Simulation summary

[r2SCAN+rVV10] P63/mmc Mg(0001) on P63/mmc Os(0001): ideal work of separation (W_sep) = 3.10 J/m^2, shortest interatomic distance across the interface = 2.62 Å, ΔΦ (Mg relative to Os) = -1.58 eV